Computed values

formula & system & functional & remark & result \\
\hline
organosilicate glass (SiCOH) with one methyl group to three Si (modelled as Si30C10O55H30) & one Ne atom, at one cell's bottleneck, centred 2.05 Å from the nearest atom of the undisturbed glass, closest contact Ne to H 2.22 Å & transition-state theory on r2SCAN+rVV10 & not checked against measurements; the glass is a bond-switching model; uncertain by an order of magnitude or more; a real film may be far more permeable & log10 of that cell's dilute-gas permeability in mol/(m s Pa) at 25 °C -13.1; log10 of that cell's dilute-gas permeability in mol/(m s Pa) at 200 °C -13.1; log10 of that cell's dilute-gas permeability in mol/(m s Pa) at 400 °C -13.1 \\
sinoite (Si$_2$N$_2$O) & H$_{\mathrm{i}}$–H$_{\mathrm{i}}$ complex, charge +1, spin 1/2, about C1 symmetry, nucleus: Si with 1 O at 1.61 Å and 3 N at 1.70 to 1.82 Å, 3.35 Å from the atom with the most spin & PBEsol on HSE06 geometries & this charge is never the stable one & site spin magnetisation (Voronoi-cell integration) 0.001 electrons \\
lanthanum-doped wurtzite AlN (8.33% of cation sites) & (0001) thin film under +3% biaxial strain, one quasirandom Al$_{44}$La$_4$N$_{48}$ supercell, monodomain state & r2SCAN+rVV10 & this method missed its lab check & out-of-plane d$_{33}$,f of a substrate-clamped film 8.13 pm/V \\
clean Mo(110) surface & reaction [C4H9S]* + GaCl3 → Cl* + [C4H9S]GaCl2* at a full inhibitor layer of butanethiol (bound by BuSH → C4H9S* + ½ H2; 5.9 per nm²), 1.54 nm² supercell & rev-vdW-DF2//r2SCAN+rVV10 & not checked against measurements; the top may be a constrained point on the way into the layer & transition-state energy relative to the separated reactants 1.40 eV \\